compound & system & method & remark & peak electron-impact TICS [Å²] \\
\hline
gaseous BF3(NH3) & name: amminetrifluoroboron & binary-encounter-Bethe (BEB) theory on Hartree-Fock orbitals with an ωB97M-V threshold & this method missed its lab check; its ionization threshold is unsure & 6.95 \\